Computed values

Ag2CuPO4 (P21); r²SCAN+rVV10; mean atomic volume 11.9 Å³ per atom
GaO$_{6}$Ti$_{3}$ (C2); r²SCAN+U; calculated density 4.87 g/cm3; energy relative to the most stable decomposition products 94 meV atom⁻¹
AlCu$_{2}$O$_{4}$Sc (P6$_{3}$/mmc); r²SCAN; mean atomic volume 10.5 Å³ per atom
orthorhombic LaV₂Ag (Pmma, #51); r²SCAN; net magnetization 0.06 Bohr magnetons per atom
RhSiYZn (Cmcm); r²SCAN; calculated density 6.67 g/cm3; energy relative to the most stable decomposition products 13 meV atom⁻¹; E$_{coh}$ per atom 4.83 eV atom⁻¹; Fermi-level density of states 0.48 per eV per atom
C$_{3}$CaFe$_{4}$ (P4/mmm); r²SCAN; E$_{f}$ 0.22 eV atom⁻¹
Au$_{2}$PdV$_{2}$ (C2/m), ISPIN = 1; r²SCAN; mean atomic volume 15.2 Å³ per atom
CrNiC (Pc); r²SCAN; calculated density 7.05 g/cm3; energy relative to the most stable decomposition products 73 meV atom⁻¹; E$_{coh}$ per atom 5.18 eV atom⁻¹; Fermi-level density of states 0.62 per eV per atom
CaMnHf2Se6 (P212121); r²SCAN; calculated density 6.26 g/cm3; energy relative to the most stable decomposition products 61 meV atom⁻¹; E$_{coh}$ per atom 4.84 eV atom⁻¹
hexagonal Mn₃Rh₄O₁₁H (P-6m2, #187); r²SCAN; incompressibility 224 GPa
Cd2Ga3P3Se2 (C2); r²SCAN+rVV10; mean atomic volume 23.1 Å³ per atom
BFe$_{3}$Mn$_{3}$Si$_{2}$ (P$\bar{6}$2m); r²SCAN; incompressibility 155 GPa
Bi$_{2}$Hg$_{3}$P$_{4}$ (P31m); r²SCAN+rVV10; mean atomic volume 25.9 Å³ per atom
CaNi$_{3}$Se$_{4}$ (R$\bar{3}$m); r²SCAN; E$_{f}$ -0.76 eV atom⁻¹
As$_{4}$BaPdTi$_{2}$ (P$\bar{1}$); r²SCAN; calculated density 6.22 g/cm3; energy relative to the most stable decomposition products 49 meV atom⁻¹; E$_{coh}$ per atom 4.32 eV atom⁻¹; Fermi-level density of states 0.49 per eV per atom
Mo2MnIr9 (R-3m), double counting: fixed, bands: r2scan, kelvin: 600; r²SCAN+DMFT at 600 K with a fixed double counting, paramagnetic; gap in the paramagnetic DMFT spectral function 0.0 eV; local magnetic moment at long times in dynamical mean-field theory 2.38 Bohr magnetons; instantaneous local moment (DFT+DMFT) 2.93 Bohr magnetons
chromium germanium carbide MAX phase; r²SCAN; frequency of the lowest-lying optic mode at the zone centre 91 cm^-1; frequency of the highest optical mode at q = 0 neglecting LO–TO splitting 672 cm^-1
C$_{5}$Hf$_{5}$Ti (C2/m); r²SCAN; mean atomic volume 13.2 Å³ per atom
BaTa$_{3}$Zn$_{5}$ (I4/mmm); r²SCAN; E$_{f}$ -0.08 eV atom⁻¹
Cr6C (C2/m); r²SCAN; net magnetization 0.27 Bohr magnetons per atom
GdO$_{3}$Ti (Pnma); r²SCAN+U; calculated bandgap 1.10 eV
Cu2Hg2SnSe5 (Cc); r²SCAN+rVV10; calculated density 6.88 g/cm3; energy relative to the most stable decomposition products 17 meV atom⁻¹; E$_{coh}$ per atom 2.97 eV atom⁻¹; Fermi-level density of states 0.01 per eV per atom
AsSbSeTe$_{2}$ (R3m); r²SCAN+rVV10; G-modulus 21 GPa; tensile modulus 52 GPa
ZrV2O6 (P21/c); r²SCAN+U; calculated density 5.16 g/cm3; energy relative to the most stable decomposition products 5 meV atom⁻¹